We ran r²SCAN+rVV10 on bis(ethylcyclopentadienyl)ruthenium adsorbed on a full inhibitor layer of 1,3-diisopropylimidazol-2-ylidene (bound by IiPr + H* → C9H17N2*; 0.7 per nm²) on methylated amorphous SiO2 with 2.8 Si-CH3/nm² and 1.4 OH/nm² (model of SiOCH) (1.45 nm² cell) (remark: not checked against measurements; one patch of a glass that a learned potential made; the slab may have a lower form) and found that its adsorption energy for molecular (undissociated) adsorption, negative if favorable is -0.85 eV.

We ran optB88-vdW//r²SCAN+rVV10 on tricarbonyl(2,3-dimethylbutadiene)ruthenium adsorbed on a full inhibitor layer of acetylacetone (enol) (bound by Hacac + NH2* → C5H7O2* + NH3; 3.4 per nm²), less one molecule per cell, on a-Si3N4 slab terminated by NH2 (4.3 nm⁻²) and NH (4.3 nm⁻²) (1.16 nm² cell) (remark: not checked against measurements; one patch of a glass that a learned potential made; the slab has a lower form) and found that its adsorption energy for molecular (undissociated) adsorption, negative if favorable is -1.08 eV.

When MoF6 adsorbed on a full inhibitor layer of pyridine (bound by pyridine → C5H4N* + ½ H2; 4.7 per nm²) on pristine W(110) (1.48 nm² cell) is calculated with optB88-vdW//r²SCAN+rVV10 (remark: not checked against measurements; the adsorbed precursor is ionized, so this holds only at about one per cell), the adsorption energy for molecular (undissociated) adsorption, negative if favorable is -2.03 eV.

When tricarbonyl(2,3-dimethylbutadiene)ruthenium adsorbed on a-HfO2 (6.7 OH/nm²) (1.19 nm² cell) is calculated with r²SCAN+rVV10 (remark: not checked against measurements; one patch of a glass that a learned potential made), the adsorption energy for molecular (undissociated) adsorption, negative if favorable is -1.09 eV.

We ran HSE06-D3(BJ)//r²SCAN+rVV10 on HfCl4 adsorbed on a full inhibitor layer of acetic acid (bound by AcOH + OH* → C2H3O2* + H2O; 5.4 per nm²), less one molecule per cell, on a-Al2O3 (7.2 OH/nm²) (1.11 nm² cell) (remark: not checked against measurements; includes a rearrangement of the surface; one patch of a glass that a learned potential made; the reference layer relaxed to a lower form; the slab has a lower form) and found that its adsorption energy for molecular (undissociated) adsorption, negative if favorable is -1.80 eV.

When tetrakis(dimethylamido)hafnium adsorbed on a full inhibitor layer of butylphosphonic acid (bound by BuPO3H2 + H* → PC4H10O3* + H2; 5.1 per nm²), less one molecule per cell, on 2×1-reconstructed Si(100) with both atoms of each dimer terminated by one H apiece (1.18 nm² cell) is calculated with r²SCAN+rVV10 (remark: not checked against measurements), the adsorption energy for molecular (undissociated) adsorption, negative if favorable is -0.68 eV.

We ran rev-vdW-DF2//r²SCAN+rVV10 on Co(CO)3(NO) adsorbed on pristine Cu(111) (0.88 nm² cell) (remark: this method missed its lab check on desorption) and found that its adsorption energy for molecular (undissociated) adsorption, negative if favorable is -0.48 eV.

We ran r²SCAN+rVV10 on HfCl4 adsorbed on (111)-oriented TiN terminated by a full monolayer of fluorine instead of the next plane of nitrogen (0.93 nm² cell) (remark: not checked against measurements) and found that its adsorption energy for molecular (undissociated) adsorption, negative if favorable is -0.44 eV.